1. Sc2Sb2Se3Te3 [Cm]: PBE+D3(BJ) calculated direct gap Eg,dir 0.312 eV
2. HgPbSTe [R3m]: DFT (r2SCAN) (remark: doubtful: this method may have relaxed the cell to another structure than the given one) calculated direct gap Eg,dir 1.214 eV
3. C3Si2Sn [P3m1]: SevenNet-l3i5 (machine-learned potential) Voigt–Reuss–Hill shear modulus 80.30 GPa, Young's modulus (Voigt–Reuss–Hill average) 204.2 GPa, elastic tensor component C11 276.1 GPa, elastic tensor component C12 117.2 GPa, elastic tensor component C13 54.65 GPa, elastic tensor component C33 334.6 GPa
4. Ba2ZrPbO6 [I4/m]: DFT-PBEsol (remark: without LO-TO splitting) top zone-centre optical mode 720 cm⁻¹
5. zinc oxide, +1% uniaxial strain along [11-20]: DFT-PBEsol E(ε) − E(0) 0.414 meV per atom, uniaxial tensile stress (negative in compression) 1.164 GPa
6. MoNbSi6W [Fmm2]: PET-MAD-S 1.6 (machine-learned potential) lowest zone-center optical phonon frequency (negative if imaginary) 152.0 cm⁻¹
7. GeSSeSn [P21/m], -1.5% biaxial strain in the (001) plane: rev-vdW-DF2 distance from germanium to the furthest atom in its first coordination sphere 2.629 Å
8. La2Zn17 [R-3m], +2.25% uniaxial strain along [1-100], other dimensions held: PET-OMat-S (machine-learned potential) E(ε) − E(0) 3.236 meV per atom, uniaxial tensile stress (negative in compression) 2.619 GPa